Computed values

At the rev-vdW-DF2 level, atomic H adsorbed on Cu(100), with half a layer of Cl in fourfold hollows (c(2×2)) (coverage of 0.99 nm⁻²) shows a shortest adsorbate–surface H–Cu distance of 1.81 Å.